According to DFT (PBEsol), orthorhombic MnFeCo2Ni4 [Pmm2] (biaxially strained by +2.25% in the (001) plane) has a net magnetic moment μ of 1.4 μB/atom.